First-principles data

ZnO | r2SCAN with independent particles and HSE06's gap, at 589 nm | Δn at 589 nm (for hν < direct Eg) 0.003 | refractive index n at 589 nm (below the direct band gap) 2.06
Na6Ge2S7 (C2/c) | r²SCAN | B0 26 GPa
In₂SbSe (P4/mmm, no. 123) | r2SCAN+rVV10 | computed electronic band gap 0.00 eV
In₂CuSe₄ (Fd3̄m, no. 227), spin-orbit: if heavy | r²SCAN | r2SCAN resistivity of a square wire of width 8 nm at 300 K, including any spin-orbit correction 76.8 uOhm cm
IrNiB (Fdd2, no. 43) | r2SCAN, from the Fermi surface | ⟨ωp⟩ 2.85 eV
La3AsS6 (Cmc21) | a photodiode's simulation (drift-diffusion, with HSE06's gap and AMSET on r2SCAN's bands) | photodiode 3 dB bandwidth 0.41 GHz | bandwidth-efficiency product 0.41 GHz | J_sat 28.7 A/cm² | photodiode quantum efficiency (QE) at 355 nm 100 %
pyrochlore Y2Ge2O7 (Fd-3m) | Boltzmann equation in the hybrid HSE06 | wave-like tunneling fraction of κL at 300 K from the Boltzmann transport equation with HSE06 9.66 % | HSE06 Boltzmann-transport lattice thermal conductivity anisotropy (highest/lowest direction) at 300 K 1.00 | κL along the lowest-κ direction at 300 K (HSE06, BTE) 6.33 W/(m·K) | mean phonon Γ/ω (HSE06, 300 K) 2.5 % | average lattice thermal conductivity at 300 K (HSE06) 6.33 W/(m·K)
Cd3InO4 (I-42m) | r²SCAN | heat of formation -1.27 eV per atom